phosphorus-doped 2H-MoTe2 (P63/mmc) at a doping level of 5.4×10²⁰ atoms/cm³ (2.08% Te-site substitution) (bulk layered material, ordered neutral dopants, lattice constants fixed at pristine r2SCAN+rVV10 values, SOC neglected) was studied in LAK on r2SCAN+rVV10 geometries (remark: not checked against measurements; its carriers are neither clearly free nor bound; the valence band edge is ill-defined), where its shift on doping of the lowest level into which the valence band edge splits (minority spin) equals -0.179 eV, its spectral weight of the lowest level into which the valence band edge splits (minority spin) equals 51 %, its shift on doping of the second-lowest level into which the valence band edge splits (minority spin) equals 0.355 eV and its spectral weight of the second-lowest level into which the valence band edge splits (minority spin) equals 46 %.

A complex of magnesium at the silicon position and magnesium at the silicon position in 4H-silicon carbide (P63mc, no. 186) (4H polytype, charge -1, C1 but nearly Cs symmetry, local vibrational mode: the highest of 3, mostly of atoms other than the defect's Mg, in a phonon gap) was studied in PBEsol at r2SCAN's lattice (remark: its lab check passed, but had no case like this; the ground state's spin is unsure), where its harmonic wavenumber equals 671 cm-1.